Calculated properties

Calculations on TiRu₂Al₅ [Pmmm, No. 47] with DFT (LDA) yield a DOS within ~0.2 eV of EF of 0.347 states/eV per atom.